Computed values

Au2FeMn (Fm-3m) by r2SCAN+rVV10 => largest atomic moment 4.16 μB, magnetisation 0.00 T, size of the spin polarisation at Fermi level 0.0 %, lead of parallel spins over the best other order -100 meV per magnetic atom
Ge2SiV6 (P-62m) by r²SCAN => formation energy -0.39 eV per atom
GdMg4Pd2Ag3 (I4/m) by r²SCAN => theoretical band gap 0.00 eV
Cd2Ni3O5 (R-3m), start: HSE06 by spin-polarised G0W0 from HSE06 (with PBEsol+U's spin-orbit coupling added) => band gap by G0W0 from HSE06 with spin-orbit coupling 2.25 eV, splitting of the conduction edge between the spins by G0W0 from HSE06 with spin-orbit coupling 0.10 eV, margin from the conduction edge up to the lowest empty d level by G0W0 from HSE06 with spin-orbit coupling 2.96 eV
CoPV (Pnma), nonmagnetic calculation by r²SCAN => formation energy -0.81 eV per atom
cesium tetrafluoroarsenate(III) (CsAsF4) (P-421m) by r²SCAN => theoretical band gap 5.22 eV
Mo3Se3Sn (P63/m) by r²SCAN => density 7.33 g/cm³, cohesive energy 4.30 eV/atom, states at Fermi level 0.597 per eV per atom
Zr3Fe3Ga2Si (P-62m) by PBE => shear modulus 78 GPa, Young's modulus 195 GPa
HgO2Rb2 (I4/mmm) by PBE => density 5.19 g/cm³, energy above competing phases -249 meV/atom, cohesive energy 2.64 eV/atom
rubidium nickel fluoride (RbNiF3) (P63/mmc) by r2SCAN+U => theoretical band gap 5.20 eV
tetragonal MnCuAs (P4/nmm) by r2SCAN+rVV10 => formation energy -0.25 eV per atom
K2CuPd2O4 (Cm) by r²SCAN => formation energy -0.94 eV per atom
K2Pb2S3 (R32) by HSE06 => theoretical least direct gap 2.41 eV
Al4Ge2NiY2 (I4/mmm) by r²SCAN => density 4.93 g/cm³, energy above competing phases -17 meV/atom, cohesive energy 4.58 eV/atom, states at Fermi level 0.33 per eV per atom
Tl2MgSnTe4 (I-42m) by r2SCAN+rVV10 => bulk modulus 26 GPa
Ca4O5V (R-3m) by r2SCAN+U => theoretical least direct gap 1.76 eV
Co2IO6 (P-31c) by r²SCAN => net magnetic moment 0.00 μB per atom
KLiMoO4 (P63) by r²SCAN => volume 17.2 Å³ per atom
CdCN2 (R-3m) by an optimally tuned hybrid with spin-orbit coupling => theoretical band gap 4.37 eV
AsCuSiZr (P4/nmm) by r²SCAN => shear modulus 83 GPa, Young's modulus 205 GPa
perovskite NaO3Os by r2SCAN+rVV10 => net magnetic moment 0.00 μB per atom
Ga5Ni4 (C2/m) by PBE => density 8.08 g/cm³, energy above competing phases 32 meV/atom, cohesive energy 3.94 eV/atom, states at Fermi level 0.43 per eV per atom
IrSiY (P-6m2) by r²SCAN => density 8.63 g/cm³, energy above competing phases 117 meV/atom, cohesive energy 6.33 eV/atom, states at Fermi level 0.75 per eV per atom
Sr2PdTl (Fm-3m) by PBE => density 6.66 g/cm³, energy above competing phases 133 meV/atom, cohesive energy 2.62 eV/atom, states at Fermi level 0.83 per eV per atom
Fe4TlSb12 (Im-3) by r²SCAN => theoretical band gap 0.00 eV
F2H2MgO4S (C2/c) by r2SCAN+rVV10 => volume 11.4 Å³ per atom
Li3MnPS (P4/nmm) by r2SCAN+rVV10 => largest atomic moment 3.78 μB, magnetisation 0.00 T, lead of parallel spins over the best other order -580 meV per magnetic atom
AgPoTl (Pnma) by r2SCAN+rVV10 => shear modulus 10 GPa, Young's modulus 27 GPa
NiPRh (P-62m) by r²SCAN => volume 11.8 Å³ per atom
CrO3Ti (R-3) by r2SCAN+rVV10 => largest atomic moment 2.35 μB, magnetisation 0.00 T
AsLu2Se2Tl (P-3m1), gap: HSE06, wavelength: 589, thickness: 500 by r²SCAN => theoretical Kane energy of the transition across the least direct gap 1.84 eV
Mn3GaC (Pm-3m) by r²SCAN => shear modulus 69 GPa, Young's modulus 173 GPa